Simulation summary

TASK gives an N dangling bond (backed by two Si) near the interface of nitrided SiO2 on Si0.75Ge0.25(110) strained to Si (0.2 Å into the Si0.75Ge0.25 from interface 2) (remark: one site in one model; the defect moves or rebonds away from this site; the same calculation in HSE06 failed its lab check on Si and SiC) a transition level above valence band of Si0.75Ge0.25 (+1/0) of 0.18 eV.